DFT results

aqueous cleavage of the Si-Si bond of Si(SiH3)(CH3)(OH)-SiH3 (a cluster model of silicon with carbon) by OH⁻, microsolvated by 3 extra waters, 1 mol/L etchant, direct reaction without forming an adduct, not the most favorable path found; ωB97M-V/C-PCM//B3LYP-D4 (remark: this method missed its lab check); ΔG‡ at 25 °C (maximum rise in G from the reactants or any prior minimum): 67.4 kJ mol⁻¹
aqueous cleavage of the Ge-Ge bond of GeH3-GeH3 (a cluster model of germanium) by water, direct mechanism in pure water, no adduct, 3 extra explicit H2O, alternative to the lowest-energy path found; ωB97M-V/SMD//B3LYP-D4 (remark: this method missed its lab check; ωB97M-V's barriers for Ge and SiGe are far above those from measured etch rates); ΔG‡ at 25 °C (maximum rise in G from the reactants or any prior minimum): 168.6 kJ mol⁻¹
aqueous Si-Si cleavage reaction between HF and the Si(SiH<sub>3</sub>)(OH)F-SiH<sub>3</sub> cluster model of silicon, microsolvated by 3 extra waters, 1 mol/L etchant, associative route, not the most favorable path found; PBE0-D3(BJ)/SMD//B3LYP-D4 (remark: this method missed its lab check); ΔG‡ at 25 °C (maximum rise in G from the reactants or any prior minimum): 79.4 kJ mol⁻¹
reaction of SiCl<sub>3</sub>-Cl with aqueous H<sub>3</sub>O⁺ that breaks the Si-Cl bond by acid hydrolysis, with 3 extra explicit water molecules and 1 M etchant, via an associative route; ωB97M-V/SMD//B3LYP-D4 (remark: this method missed its lab check; probably too high, as the hydronium must stay beside the bond); ΔG‡ at 25 °C (maximum rise in G from the reactants or any prior minimum): 80.2 kJ mol⁻¹; log10 of the per-bond transition state theory rate in s⁻¹ at 25 °C in 1 M etchant: -1.3; log_10 of the per-bond second-order Eyring rate constant (M⁻¹ s⁻¹) at 25 °C in the dilute limit: -1.3
aqueous-phase Si–N bond rupture by HF at a corner Si(OH)-NH linkage (silicon nitride modelled as a Si<sub>4</sub>(NH)<sub>6</sub> cage with H on its other corners), microsolvated by 3 extra waters, 1 mol/L etchant, associative route, not the most favorable path found; r2SCAN-D4/SMD//B3LYP-D4 (remark: this method missed its lab check; ωB97M-V's Si-N barriers are far below those from measured etch rates); ΔG‡ at 25 °C (maximum rise in G from the reactants or any prior minimum): 46.4 kJ mol⁻¹
aqueous cleavage of the Si-O bond of SiF3-OB(OH)3⁻ (a cluster model of borosilicate glass) by HF with H3O⁺, 3 extra explicit H2O, [preassociated etchant] = 1 M, associative mechanism; ωB97M-V/C-PCM//B3LYP-D4 (remark: this method missed its lab check); ΔG‡ at 25 °C (maximum rise in G from the reactants or any prior minimum): 28.1 kJ mol⁻¹; common logarithm of the transition-state theory (TST) rate per bond per second with 1 molar pre-associated etchant at 25 °C: 7.9
wet-etch reaction in which liquid water breaks the Si-Si bond of silicon modeled as a Si(OH)F<sub>2</sub>-SiH<sub>3</sub> cluster, alternative associative route rather than the lowest found, in neat water with 3 additional explicit waters; r2SCAN-D4/SMD//B3LYP-D4 (remark: this method missed its lab check); ΔG‡ at 25 °C (maximum rise in G from the reactants or any prior minimum): 84.4 kJ mol⁻¹
B(OH)F-OSi(OH)<sub>3</sub> + OH⁻ reaction in water (B–O cleavage, borosilicate glass cluster model), with 3 extra explicit water molecules and 1 M etchant, via an associative route; r2SCAN-D4/SMD//B3LYP-D4 (remark: this method missed its lab check); ΔG‡ at 25 °C (maximum rise in G from the reactants or any prior minimum): 59.1 kJ mol⁻¹; log10 of the per-bond transition state theory rate in s⁻¹ at 25 °C in 1 M etchant: 2.4
splitting of the Si–N linkage of Si(OSiH<sub>3</sub>)<sub>2</sub>(NH<sub>2</sub>)-NHSiH<sub>3</sub> (a molecular model of silicon oxynitride) by a molecule of HF in aqueous media, microsolvated by 3 extra waters, 1 mol/L etchant, associative route, not the most favorable path found; ωB97M-V/C-PCM//B3LYP-D4 (remark: this method missed its lab check; ωB97M-V's Si-N barriers are far below those from measured etch rates); ΔG‡ at 25 °C (maximum rise in G from the reactants or any prior minimum): 62.9 kJ mol⁻¹
reaction of water with Si(OH)<sub>3</sub>–CH(SiH<sub>3</sub>)<sub>2</sub> (model compound for SiC or SiCO) that cleaves the Si–C linkage in aqueous solution, direct mechanism in pure water, no adduct, 3 extra explicit H2O, alternative to the lowest-energy path found; PBE0-D3(BJ)/SMD//B3LYP-D4 (remark: this method missed its lab check); ΔG‡ at 25 °C (maximum rise in G from the reactants or any prior minimum): 146.3 kJ mol⁻¹
aqueous-phase reaction of OH⁻ with Ge(GeH<sub>3</sub>)F<sub>2</sub>-GeH<sub>3</sub> (Ge cluster model) that breaks the Ge-Ge bond, with 3 extra explicit water molecules and 1 M etchant, via an associative route; ωB97M-V/C-PCM//B3LYP-D4 (remark: this method missed its lab check; ωB97M-V's barriers for Ge and SiGe are far above those from measured etch rates); ΔG‡ at 25 °C (maximum rise in G from the reactants or any prior minimum): 97.3 kJ mol⁻¹; log10 of the per-bond transition state theory rate in s⁻¹ at 25 °C in 1 M etchant: -4.3
the aqueous cleavage of the Zn-O bond of Zn(OH)(H2O)2-OZn(OH)(H2O)2 (a cluster model of an oxide of In, Ga, Zn or Sn, such as IGZO or ITO) by water (helped by NH3), 3 further explicit waters, etchant at 1 mol/L, hydrolysis; r2SCAN-D4/SMD//B3LYP-D4 (remark: this method missed its lab check; the metal has fewer neighbors than in many solids, so may react far more easily than its film; the metal may hold too few waters; ωB97M-V's barriers on metals are below measured ones; forms with a further bridge, which can be much lower, were left out); free energy of activation ΔG<sub>act</sub> (25 °C, max. rise from reactants or any prior minimum, even off-path): 62.7 kJ mol⁻¹; log10 of the per-bond transition state theory rate in s⁻¹ at 25 °C in 1 M etchant: 1.8